First-principles data

W (Im-3m, #229), Zr substituting for W at a ⟨100⟩ edge dislocation, ⟨100⟩(011) slip system, dislocation line along ⟨011⟩, one defect every 8.9 Å along the dislocation
functional: DFT (PBEsol)
distance from Zr to its nearest atom (at the core): 2.58 Å
Löwdin charge of Zr (at the core): 0.10 e
distance of its best site from the core's centre: 1.5 Å
excess Voronoi volume of its best site in the clean core: 24.5 %

otherwise H-covered Si0.25Ge0.75(001)-2×1, band of the rock of SiH3 bonded to Si (mixed with the motion of the slab's own bonds; 4 modes per cell) at the reacting site after the step Si2H6(g) → SiH3* + SiH3* (at the two atoms of one dimer (bare Si and bare Si)), 2.5 nm² cell
functional: rev-vdW-DF2
remark: not checked against measurements; the product may have lower forms
infrared intensity (per cell, field normal to the surface): 0.8 km/mol

La-doped polar orthorhombic HfO2 (Pca2₁) with La on 12.5% of cation sites and charge-compensating vacancies on 3.12% of O sites, single-domain (001) epitaxial film at +2% in-plane biaxial strain, single Hf28La4O62 SQS, 1 ∥ long axis, 3 ∥ polarization defined relative to the fluorite phase
functional: DFT-LDA
remark: not checked against measurements; the polar phase is strongly distorted
elastic constant C44: 75 GPa
elastic constant C55: 48 GPa
elastic constant C66: 73 GPa

single aluminum adatom at the B-type step edge, with its triangular microfacet, on rhodium (111)
functional: transition-state theory on r²SCAN+rVV10 with PBEsol's prefactor
remark: this method missed its lab check on barriers; the slab's magnetism may be an artefact
rate per path of hopping on the terrace (25 °C): 1.1e+09 s⁻¹
rate per path of hopping on the terrace (100 °C): 5.9e+09 s⁻¹
rate per path of hopping on the terrace (250 °C): 3.8e+10 s⁻¹
rate per path of hopping on the terrace (400 °C): 1.1e+11 s⁻¹

BN (F-43m), interstitial C, charge -1, 1 unpaired electron, no free-carrier scattering, 1e20 defects/cm³
functional: HSE06 (partly with r²SCAN force constants) + T-matrix and Boltzmann transport
remark: the same calculation in r2SCAN missed its lab check on dopants that give free carriers; the defect's scattering is probably a little low; leaves out scattering by the defect's spin or reorientation; from a small supercell, whose images affect the defect strongly
lattice thermal conductivity at 300 K (with only the defect's force-constant change, as if it had no mass): 440 W/(m K)

amorphous gallium-zinc oxide (1:5 Ga:Zn), Zn atom (with a share of the trapped electrons; neighbours O at 1.94, 2.07 and 2.16 Å; nearest metal Zn at 2.45 Å; 4.13 Å from the defect) at interstitial H (charge -1; as a hydroxyl; nearest metals Zn at 2.5 Å, Zn at 2.6 Å, Zn at 2.7 Å, Zn at 2.8 Å and Zn at 2.9 Å)
functional: LAK ΔSCF on r²SCAN geometries
remark: not checked against measurements; a learned potential made the glass; metals trap two of the electrons, and in HSE06 such forms are almost never as stable as charge +1; includes a lasting rearrangement of the glass; without the cell's charged background, about 0.2 eV higher per unit of positive charge
core-level Zn 2p binding-energy shift (relative to its element's mean in the defect-free film): 0.12 eV

4H-SiC (P6_3mc, #186), Pt-on-Si substitution (Pt_Si), 4H polytype, charge 0, spin 1, on the hexagonal site of Si, about Cs symmetry, nucleus: Pt with 4 C at 2.03 to 2.09 Å, part of the defect and with the most spin
functional: hybrid DFT (HSE06)
remark: transition-metal guests' couplings missed their lab check; the ground state is unsure; the orbital term is left out, and may be large
axial ¹⁹⁵Pt hyperfine coupling b (A∥ = a + 2b): -145 MHz

the reaction CH3CH2I* → C2H5* + I* on Ru(0001) precovered with 5.9 Cl per nm², 1.02 nm² cell
functional: RPBE//rev-vdW-DF2
remark: not checked against measurements
reaction energy (each species adsorbed separately): -0.48 eV